harmonic transition-state theory on r²SCAN+rVV10//rev-vdW-DF2 predicts that H abstraction from CH₃C(CH₂)CH₂* by the Ru(10-15) surface to give tmm* + H* (tmm: trimethylenemethane) (remark: the same calculation in rev-vdW-DF2 missed its lab check on barriers) has a base-10 logarithm of the forward reaction rate constant in s⁻¹ at 200 °C of 8.3, a base-10 logarithm of the forward reaction rate constant in s⁻¹ at 300 °C of 9.0, a base-10 logarithm of the forward reaction rate constant in s⁻¹ at 400 °C of 9.6 and a log10 of the site-normalized backward rate constant in s⁻¹ at unit coverages, 300 °C of 6.1.
a mean-field microkinetic model on r²SCAN+rVV10//rev-vdW-DF2 (worse than guessing on published processes) gives thermal ALD of Al3Sc on Al/Sc-terminated Al3Sc(111) from Sc(MeCp)3, then Al(CH3)3 (doses: 10 Pa for 2 s then 100 Pa for 10 s, with 5 s purges) (remark: this model missed its lab check; growth from the precursor alone may be false; the precursor already loosens a ligand as it lands; the model has no sink for the precursor's carbon, so any that stays limits growth; no growth of Al3Sc, with solid C favoured; that may be false, as this functional puts deposition too far uphill; the co-reactant alone keeps depositing its own metal; not yet steady) a net GPC (Al, 300 °C) of 0.80 atoms/nm² and a net GPC (Sc, 300 °C) of 0.00 atoms/nm².
HSE06 on r²SCAN geometries gives an In atom (neighbours O at 2.08, 2.08, 2.09, 2.15 and 2.35 Å; nearest metal Zn at 3.10 Å; 4.42 Å from the defect) at an O vacancy (charge +1; the missing O was bonded to 4 In; nearest metals In at 1.9 Å, In at 2.1 Å, In at 2.5 Å, Zn at 2.9 Å and In at 2.9 Å) in amorphous In-Zn oxide (In:Zn = 1:2) (remark: not checked against measurements; a learned potential made the glass; it may ionize in a larger cell; this method's Ga and In couplings were 30 to 70% too small in two measured radicals; the isotropic part lacks core polarization; this form is never the stable one in HSE06) an a_iso(¹¹⁵In) of 45.6 MHz, a smallest-magnitude eigenvalue of the In-115 hyperfine matrix of 44.9 MHz, a principal ¹¹⁵In hyperfine coupling constant of intermediate magnitude of 45.1 MHz and a principal hyperfine parameter Aii of ¹¹⁵In (largest in magnitude) of 46.9 MHz.
r2SCAN gives an O atom (bonded to 3 In and 1 Zn; 3.32 Å from the defect) at interstitial H (charge -1; as a hydroxyl; nearest metals In at 2.7 Å, In at 2.8 Å, In at 2.8 Å, Ga at 2.9 Å and Zn at 3.3 Å) in amorphous In-Ga-Zn oxide (In:Ga:Zn = 3:1:2) (remark: not checked against measurements; a learned potential made the glass; it may ionize in a larger cell; metals trap two of the electrons, and in HSE06 such forms are almost never as stable as charge +1; without the cell's charged background, about 0.2 eV higher per unit of positive charge; with the core hole its sign may differ) an initial-state O 1s core-level binding energy shift relative to the O average in the defect-free film of 0.46 eV and an initial-state chemical shift of the O 1s XPS binding energy from the same atom's defect-free value of 0.30 eV.
rev-vdW-DF2 gives cyclo[CH2CH2CH2CHCHCH] adsorbed on Rh(211) (remark: this method missed its lab check) a formation energy relative to CH₄(g) and H₂(g) of 3.40 eV.
RPBE//r²SCAN+rVV10 gives the reaction 1/2 O2(g) → O(surface) on O-covered Al(110) at a coverage of 6.7 O atoms/nm², starting from the clean surface (surface unit cell of 0.90 nm²) (remark: r2SCAN+rVV10 missed its lab check; a rebuilt layer, which a real surface needn't reach) a mean energy change of the reaction on going from zero to this coverage of -4.08 eV and a ΔEr averaged over the coverage interval starting at 4.4 nm⁻² and ending at this coverage of -4.36 eV.
transition-state theory on HSE06-D3(BJ)//r²SCAN+rVV10 gives the reaction O-H* + Mo(C6H6)2 → O-Mo(C6H6)(C6H6·H)* on amorphous SiO₂ surface bearing 4.1 OH groups per nm² (lateral cell area 1.45 nm², under 10 Pa of gas) (remark: r2SCAN+rVV10 missed its lab check on sticking probabilities; a lower path may exist; a structure isn't fully relaxed; one patch of a glass that a learned potential made; the product can fall back, so it assumes a further step that takes 1 s; the slab has a lower form) a log10 of the site-normalised net rate (s⁻¹) at 150 °C, parallel reactions not considered of -4.4, a log10 of the site-normalised net rate (s⁻¹) at 250 °C, parallel reactions not considered of -6.2, a log10 of the site-normalised net rate (s⁻¹) at 350 °C, parallel reactions not considered of -7.5 and a log10 of the site-normalised net rate (s⁻¹) at 450 °C, parallel reactions not considered of -8.4.
r²SCAN+rVV10 predicts that the reaction SiH3(NiPr2) → SiH2(NiPr2)* + H* (SiH3(NiPr2) = (diisopropylamino)silane) at a full inhibitor layer of aniline (bound by aniline → C6H6N* + ½ H2; 2.0 per nm²), less one molecule per cell, on clean (110) surface of tungsten (1.48 nm² surface unit cell) (remark: other bonds change too) has a dTS(Si–H), reacting atoms of 1.90 Å and a dTS(H–W), reacting atoms of 1.80 Å.
PBEsol ΔSCF on r²SCAN+rVV10 geometries gives a surface Ir atom (bonded to 9 Ir, and to O of the adsorbate; 0.1 Å above the adsorbate-free surface's top heavy atom) beside reacted HCHO (split into CHO (on Ir) and H (on Ir)) on pristine iridium (111) substrate (surface coverage 0.98 nm⁻²) (remark: other products may be lower) an Ir 4f7/2 binding energy (referenced to the Fermi level, calibrated to one measured line) of 60.65 eV and an iridium 4f7/2 core-electron binding energy shift (ΔCEBE) from the same level in the substrate of -0.16 eV.
harmonic transition-state theory on r²SCAN+rVV10//rev-vdW-DF2 gives the reaction MoF6* + Al* → MoF5* + AlF* on Mo(321) (remark: the same calculation in rev-vdW-DF2 missed its lab check on barriers; only an estimate, as no saddle converged; a reactant or product has no intact minimum) a log10 of the site-normalized backward rate constant in s⁻¹ at unit coverages, 300 °C of -11.2.
HSE06 on r²SCAN geometries predicts that a Ga atom (bonded to 5 O; 3.44 Å from the defect) at interstitial H (charge -1; as H on metal; nearest metals Ga at 1.5 Å, Ga at 2.9 Å, Ga at 2.9 Å, Ga at 3.0 Å and Ga at 3.0 Å) in am-Ga₂O₃ (remark: such values missed their lab check; a learned potential made the glass; usually not the lowest form at this charge; includes a lasting rearrangement of the glass) has a C_Q(⁷¹Ga) of -24.7 MHz.
r²SCAN+rVV10//PBE0-D3(BJ) predicts that the gas-phase reaction SiCl3OCH(CH2N(CH3)2)(CH3) → SiCl3OC(CH2)(CH3) + HN(CH3)2 (remark: not checked against measurements) has an enthalpy change for the reaction at 298 K of 81.4 kJ mol⁻¹.
r²SCAN+rVV10 predicts that one Ar atom in Al₂O₃ in non-crystalline form (lowest-energy solute site in one amorphous cell, centred 2.37 Å from the nearest atom of the solute-free host, minimum solute–host separation r(Ar–Al) = 2.71 Å) (remark: not checked against measurements; a learned potential made the glass) has a gas insertion energy E_ins (w.r.t. the free gas, negative for binding) of 0.76 eV and a zero-point correction to the dissolution energy of 0.03 eV.
transition-state theory on optB88-vdW//r²SCAN+rVV10 gives the reaction C4H10O3P* + H2O → BuPO3H2 + OH* at a full inhibitor layer of butylphosphonic acid (bound by BuPO3H2 + OH* → PC4H10O3* + H2O; 3.3 per nm²) on amorphous HfO₂ surface bearing 6.7 OH groups per nm² (lateral cell area 1.19 nm², under 10 Pa of gas) (remark: r2SCAN+rVV10 missed its lab check on layers' densities and losses; one patch of a glass that a learned potential made) an Arrhenius activation energy for product desorption into the gas phase at 250 °C of 2.28 eV and a 250 °C desorption rate constant of the gaseous product, as log10(k/s⁻¹) of -0.7.
PBEsol gives a single Re adatom on Si(111), with one H on each top Si atom (including any reaction with the surface) (remark: the same calculation in r2SCAN+rVV10 missed its lab check; it reacts with the surface, and a lower structure may well be missing) a −E_ads, relative to the free atom (positive for stable adsorption) of 5.92 eV.
r2SCAN predicts that an O atom (bonded to 1 Ga and 2 Zn; to 2 Ga and 2 Zn without the defect; 3.11 Å from the defect) at interstitial H (charge -1; as a hydroxyl; nearest metals Ga at 2.4 Å, Zn at 2.5 Å, Zn at 2.6 Å, Zn at 2.7 Å and Ga at 2.9 Å) in amorphous InGaZnO_x (In/Ga/Zn molar ratio 1/3/6) (remark: not checked against measurements; a learned potential made the glass; metals trap two of the electrons, and in HSE06 such forms are almost never as stable as charge +1; includes a lasting rearrangement of the glass; without the cell's charged background, about 0.2 eV higher per unit of positive charge; with the core hole its sign may differ) has an initial-state O 1s core-level binding energy shift relative to the O average in the defect-free film of -0.07 eV and an initial-state chemical shift of the O 1s XPS binding energy from the same atom's defect-free value of -0.64 eV.
PBE0-D3(BJ)//ωB97X-D3(BJ) predicts that the gas-phase dissociation SnMe3(CF3) → SnMe3 + CF3 (remark: not checked against measurements) has a BDE at 0 K of 2.89 eV.
B2GP-PLYP-D3(BJ)//ωB97X-D3(BJ) predicts that the gas-phase dissociative electron attachment e⁻ + Ir(NMe2)2 → Ir(NMe2) + NMe2⁻ (remark: not checked against measurements) has a thermochemical reaction threshold ΔE(0 K) of 3.07 eV.
B2GP-PLYP-D3(BJ)//ωB97X-D3(BJ) gives the gas-phase dissociation AlCl(NMe2)2 → Al(NMe2)2 + Cl (remark: not checked against measurements) a BDE at 0 K of 5.21 eV.
LAK on r²SCAN geometries gives an O atom (bonded to 3 In and 1 Zn; 3.23 Å from the defect) at interstitial H (charge -1; as H on metal; nearest metals Zn at 1.7 Å, Zn at 1.9 Å, In at 2.2 Å, Ga at 2.7 Å and Ga at 3.1 Å) in amorphous InGaZnO₄ cooled from the melt at 3 K/ps (remark: such values missed their lab check; a learned potential made the glass; usually not the lowest form at this charge; includes a lasting rearrangement of the glass) a C_Q (e²qQ/h) of ¹⁷O of 1.58 MHz.
ωB97M-V//PBE0-D3(BJ) gives the gas-phase reaction AsH2Et → AsH3 + C2H4 (remark: not checked against measurements) an enthalpy of activation at 298 K (one step) of 275.9 kJ mol⁻¹, a Gibbs activation energy of the one-step reaction at 298 K and 1 bar of 275 kJ mol⁻¹, a Gibbs activation energy of the one-step reaction at 500 K and 1 bar of 274 kJ mol⁻¹ and a Gibbs activation energy of the one-step reaction at 700 K and 1 bar of 273 kJ mol⁻¹.
RPBE//r²SCAN+rVV10 gives the etch step *AlCl + *Cl → AlCl2(g) (the Al is an adatom, and takes Cl from the terrace) on NiAl(110) with 4.3 Cl per nm² on its terrace (0.92 nm² cell) (remark: not checked against measurements) a reaction energy to the adsorbed products, before desorption of -0.52 eV.
RPBE gives O at the coincidence interface of Ir(111) with N-terminated WC-type TaN(0001) (one solute atom per 1.02 nm², matched at 16:13 surface cells, rotated by 13.9°, TaN strained by 2.7% and 2.7%) (remark: not checked against measurements; an idealized interface, with no sites tried inside the TaN) a minimum segregation energy over all sites, relative to a substitutional site in bulk Ir (negative if bound) of -2.07 eV.
RPBE//r²SCAN+rVV10 predicts that the reaction HBr(g) → Br(surface) + 1/2 H2(g) on Br-covered Cu(111) at a coverage of 13.7 Br atoms/nm², starting from the clean surface (surface unit cell of 0.66 nm²) (remark: r2SCAN+rVV10 missed its lab check; a rebuilt layer, which a real surface needn't reach) has a mean energy change of the reaction on going from zero to this coverage of -0.33 eV.